Simulation summary

At the vdW-DF-cx level, Bi₂InSbS₂Te₄ (space group No. 6) shows a calculated E_gap of 0.33 eV.

According to Stillinger-Weber (force field), Cd4TeSe2S (space group P-42m) has a Hill shear modulus of 29.40 GPa, a Young's modulus (Voigt–Reuss–Hill average) of 74.26 GPa, an elastic stiffness coefficient c11 of 84.05 GPa, an elastic stiffness coefficient c12 of 36.56 GPa, an elastic stiffness coefficient c13 of 36.20 GPa and an elastic stiffness coefficient c33 of 83.90 GPa.

At the PBEsol level, ZrNbCN (space group No. 160) shows a density of states N(E) averaged over approximately EF ± 0.4 eV of 0.324 states/eV per atom.

According to LDA, a (001)-oriented AgCu₂Sn surface (space group No. 63) (slab thickness = 8.8 Å) has a density of states N(E) averaged over approximately EF ± 0.2 eV of 0.295 states/eV per atom.

According to r2SCAN+D3(BJ), the (110) surface of zinc-blende AlAs (space group F-43m) (10.0 Å film) has a valence band maximum below the vacuum level of 5.62 eV. In the lab, AlAs (F-43m) shows an ionisation energy of 6 eV.

According to RPBE, ordered Hf₂Al₀.₅Ga₀.₅ (space group No. 97) (remark: doubtful: it includes the strain energy of another functional's geometry) has an energy of mixing ΔE_mix (reference states: Hf₂Ga and Hf₂Al, both in space group I4/mcm) of -0.564 meV atom⁻¹.

At the MACE-MPA-0 (machine-learned potential) level, Si substituting for P in a sheet of P (1 in 32) shows an energy of substitution of 0.46 eV.

According to PBEsol, the Vac_Ga⁰ defect (site 1 of 4) in Ga₂AlN₂P (space group No. 156) (36 atoms per supercell) has an average displacement of first-nearest-neighbor atoms away from the defect site of 0.493 Å and a largest displacement of a host atom of 0.493 Å.

According to PBEsol, a neutral S vacancy (next to 1 Mo and 2 W) in a sheet of MoWS4 (36-atom cell) has a CBM depth below vacuum of 4.60 eV.

According to PBEsol, the Fe_Pt defect in CuAu-I-type PtMn (substitution level 1/16) (remark: not the ground state) has a density of states N(E) averaged over approximately EF ± 0.4 eV of 0.713 states/eV per atom, a spin polarization ratio near the Fermi energy of -0.69 %, a net spin magnetization integrated over the cell of 69.6 μB and a highest spin moment of any atom of 3.721 μB.

According to LDA, Y₂ScInAlN₅ (space group No. 44) has a harmonic mean of the directional hole effective masses of 0.422 m₀.

According to rVV10, a 2D form of GeSb₂S₂Te₂ (space group No. 160) (1L) (remark: doubtful) has a CBM depth below vacuum of 5.58 eV.

At the PBEsol level, RbNaLi2O2 (space group Pmn21) shows an atomic volume of 15.7 Å3/atom.

According to MACE-MPA-0 (machine-learned potential), a neutral Zn-on-Be antisite (site 2 of 2) in Be3ZnO4 (space group I-42m) (under +0.5% of biaxial strain in the (001) plane, 32-atom cell, from the pure elements) has an E_form of 3.13 eV.

At the PBE level, the Oᵢ⁰ defect in sodium chromite (space group No. 12) (32 atoms per supercell) shows a net spin magnetization integrated over the cell of 0.000 μB and a highest spin moment of any atom of 2.929 μB.

At the HSE06@PBE level, Sn4SSe7 (space group Pm) shows a calculated max. energy gap near EF of 1.317 eV and a calculated energy gap between occupied and unoccupied states of 1.317 eV.